DFT results

At the r2SCAN on r2SCAN+rVV10 geometries level, a C atom (in a molecule with no bond to the surface; bonded to H and 2 C; one of 2 alike) of intact adsorbed pyrrole on a-SiO2 with OH coverage of 4.1 nm⁻² (coverage 0.69 per nm²) (remark: one small patch, and a learned potential made the glass; the surface is metastable, as it has a lower form) shows an atoms-in-molecules (AIM) charge on C in the ground state of 0.05 e, a Bader atomic charge q(C) in the core-hole final state, hole charge counted of -1.23 e and an increase in the adsorbate's Bader electron population with the core hole (an overestimate of the charge transfer) of 0.07.
At the HSE06 on r2SCAN geometries level, a Ga atom (bonded to 4 O; 3.40 Å from the defect) at an O vacancy (charge +2; the missing O was bonded to 1 In, 1 Ga and 1 Zn; nearest metals Ga at 2.2 Å, In at 2.3 Å, Zn at 2.3 Å, Zn at 2.7 Å and Zn at 3.2 Å) in InGaZnO4 quenched into the amorphous state at 3 K ps⁻¹ (remark: such values missed their lab check; a learned potential made the glass; the sign means little, as η is near 1) shows a ⁷¹Ga quadrupolar coupling constant C_Q of -20.2 MHz.
According to RPBE//rev-vdW-DF2, the surface reaction Me-amd(ads) + CH3OH(ads) → HMe-amd(ads) + CH3O(ads) on Ru(0001) (HMe-amd: N,N'-dimethylacetamidine, Me-amd: N,N'-dimethylacetamidinate) has an Ea relative to separately adsorbed reactants of 0.43 eV.
According to r2SCAN+rVV10, an O vacancy at the 180° domain wall on (100) in polar orthorhombic (Pca2₁) HfO2 (with the tetragonal pattern reversed and the polar layers in register, charge +2, defect at (0.25, 0.25, 0.25) of the non-polar parent's cell, 4-fold O site, one defect per 51 Å² of wall, wall moving with oxygen crossing the cation plane) (remark: not checked against measurements) has a clean-wall barrier for an equal wall area of 0.097 eV.
At the RPBE on rescaled rev-vdW-DF2 geometries level, subsurface interstitial N under the Mo(110) surface (the most weakly bound atom of an adsorbed layer of 10.7 N atoms/nm² (6 per cell), with the others left on the surface, most stable site 2.15 to 4.3 Å deep) (remark: the same calculation in rev-vdW-DF2 missed its lab check on pure metals; a whole plane shifted sideways, so it may depend on the slab's size) shows an E − E(N on surface) of 0.65 eV.
At the r²SCAN level, interstitial C next to interstitial N in diamond cubic Si [Fd-3m] (charge 0, Cs symmetry, local vibrational mode: the 3rd highest of 6, shared by the defect's N and C) shows a harmonic vibrational wavenumber of 745 cm^-1, a harmonic vibrational frequency (64-site supercell, single k-point) of 739 cm^-1, a harmonic LVM frequency (defect nitrogen as ¹⁵N instead of ¹⁴N) of 740 cm^-1 and a harmonic frequency with ¹³C substituted for ¹²C at the defect C atom of 740 cm^-1.
According to r2SCAN+rVV10, a surface N atom (bonded to H and 2 Si; 0.4 Å below the adsorbate-free surface's top heavy atom) beside reacted SiMe3(NMe2) (split into C4H11NSi (on N and Si), H (on N) and CH3 (on Si)) on bare β-Si3N4(0001) (coverage 0.67 per nm²) (remark: the surface is metastable, as it has a lower form; other products may be lower) has an interatomic distance between bonded N and H atoms of 1.01 angstrom, a shortest N-Si bond distance of 1.68 angstrom and a d_max(N–Si) of 1.73 angstrom.
At the HSE level, a single vacancy paired with interstitial H in diamond (C) (charge 0, spin 3/2, about C3v symmetry, nucleus: C with 4 C at 1.53 to 1.55 Å, 2.39 Å from the atom with the most spin, mean of 9 alike) (remark: a state with opposed spins is lower; not HSE06's ground state) shows an isotropic ¹³C hyperfine coupling constant of 12.0 MHz, a b(¹³C) (where A∥ = a + 2b) of 1.91 MHz, a Voronoi spin population of the atom of 0.043 electrons, an atomic s spin population ρs (PAW sphere) of 0.006 electrons and a p-orbital spin population in the atom's PAW sphere of 0.027 electrons.